{"compound": "VSiC2(11-20)", "space_group": "No. 156", "system": "7.8-Å-thick slab", "method": "r2SCAN", "CBM depth below vacuum [eV]": 4.37}
{"compound": "aluminium nitride(11-20)", "system": "11.0-Å-thick slab", "method": "LAK", "CBM depth below vacuum [eV]": 2.56, "measured": "AlN (wurtzite, P63mc): electron affinity 1.9 eV (298 K)"}
{"compound": "Te5Se", "space_group": "P2", "system": "(100) surface, 17.4 Å film", "method": "HSE06@PBE", "CBM depth below vacuum [eV]": 4.50}
{"compound": "ordered ZnS0.5Te0.5(11-20)", "space_group": "No. 156", "system": "4.0-Å-thick slab", "method": "HSE06@PBE", "CBM depth below vacuum [eV]": 2.63}
{"compound": "YPS", "system": "(110)-oriented film, around 11 angstroms thick, outermost oxygen swapped out for selenium", "method": "WC", "CBM depth below vacuum [eV]": 2.62}
{"compound": "ordered HfS1.25Se0.75", "space_group": "No. 8", "system": "nanosheet, N = 2 layers", "method": "vdW-DF-cx", "remark": "doubtful", "CBM depth below vacuum [eV]": 5.24}
{"compound": "ordered PtSe0.25S1.75", "system": "neutral vacant platinum site (next to 6 S) in a sheet, 36 atoms/cell", "method": "PBE", "remark": "doubtful", "CBM depth below vacuum [eV]": 5.86}
{"compound": "Bi3Al2Ga(0 1 0)", "space_group": "No. 44", "system": "13.5-Å-thick slab", "method": "r2SCAN", "CBM depth below vacuum [eV]": 4.07}
{"compound": "wurtzite zinc monoselenide(10-10)", "system": "13.8-Å-thick slab", "method": "PBE+D3(BJ)", "CBM depth below vacuum [eV]": 3.93, "measured": "ZnSe (F-43m): electron affinity 4.09 eV (approximate value)"}
{"compound": "AgP2BiSe6", "space_group": "No. 148", "system": "nanosheet, N = 4 layers", "method": "PBE+D3(BJ)", "CBM depth below vacuum [eV]": 4.14}
{"compound": "Al2GaAs3(11-20)", "space_group": "No. 156", "system": "10.1-Å-thick slab", "method": "PBE", "CBM depth below vacuum [eV]": 4.23}
{"compound": "CdSnTe2(11-20)", "space_group": "No. 166", "system": "8.9-Å-thick slab", "method": "PBE", "CBM depth below vacuum [eV]": 4.24}
{"compound": "SnGeSeTe(11-20)", "space_group": "No. 160", "system": "6.3-Å-thick slab", "method": "PBEsol", "CBM depth below vacuum [eV]": 4.22}
{"compound": "ordered Cd0.5Zn0.5S(11-20)", "space_group": "No. 156", "system": "3.9-Å-thick slab", "method": "HSE06+D3(BJ)", "CBM depth below vacuum [eV]": 3.12}
{"compound": "InGaS2", "space_group": "R3m", "system": "sheet, 2 layers", "method": "HSE06@PBE", "remark": "doubtful", "CBM depth below vacuum [eV]": 4.51}
{"compound": "galena (PbS)", "space_group": "Fm-3m", "system": "(110) surface, 8.3 Å film", "method": "PBE", "CBM depth below vacuum [eV]": 3.15, "measured": "PbS (Fm-3m): electron affinity 4.6 eV (300 K)"}